DFT results

r2SCAN run on non-crystalline In–Ga–Zn oxide with [In]:[Ga]:[Zn] = 2:2:1, O atom (bonded to 4 In; 2.73 Å from the defect) at interstitial H (charge -1; as a hydroxyl; nearest metals Ga at 2.6 Å, In at 2.6 Å, Ga at 2.6 Å, In at 2.7 Å and Ga at 3.1 Å) (remark: such values missed their lab check; a learned potential made the glass; it may ionize in a larger cell; metals trap two of the electrons, and in HSE06 such forms are almost never as stable as charge +1) finished: ¹⁷O quadrupole coupling C_Q (eQV_zz/h) = -2.27 MHz, η_Q = 0.65